Simulation summary

Sr2LaIr9 (space group R-3m) / r²SCAN / real part of the dielectric constant at a wavelength of 633 nm: -12 / Im(ε) at 633 nm: 32
Y2RuZn (space group P4/mmm) / r²SCAN / real part of the dielectric constant at a wavelength of 633 nm: -0.60 / Im(ε) at 633 nm: 14
Ba4Ta3VO12 (space group Im-3m) / r2SCAN+U / real part of the dielectric constant at a wavelength of 633 nm: -2.2 / Im(ε) at 633 nm: 1.6
LaPdAu (space group P-62m) / r²SCAN / real part of the dielectric constant at a wavelength of 633 nm: -1.1 / Im(ε) at 633 nm: 12
PdIn (space group P213) / r²SCAN / real part of the dielectric constant at a wavelength of 633 nm: -8.8 / Im(ε) at 633 nm: 21
Sc2Ru5GaSi2 (space group P4/mbm) / r²SCAN / real part of the dielectric constant at a wavelength of 633 nm: 11 / Im(ε) at 633 nm: 15
PdAu6Al2 (space group C2/m) / r²SCAN / real part of the dielectric constant at a wavelength of 633 nm: -12 / Im(ε) at 633 nm: 12
CaZrBi2 (space group R-3m) / r2SCAN+rVV10 / real part of the dielectric constant at a wavelength of 633 nm: 5.3 / Im(ε) at 633 nm: 7.9